Calculated properties

Crystal  Space group  Theory  Result  experimental value
cubic RhAsSe  P2$_{1}$3, No. 198  r2SCAN+rVV10  bulk modulus K 149 GPa  -
TiGe2  Cmcm  r2SCAN  calculated density 6.64 g/cm^3; signed distance to the hull of all other phases (positive above) 38 meV/atom; atomisation energy per atom 4.54 eV/atom; DOS at E$_{F}$ 0.26 per eV per atom  TiGe2 (TiSi2 type, Fddd): density = 6.69 g/cm³ (X-ray)